Formula	Space group	Method	Lattice parameter a [Å]	Unit cell dimension b [Å]	Lattice constant c [Å]
Ga4Al2AsSb5	P1	r2SCAN meta-GGA	4.295	8.585	9.598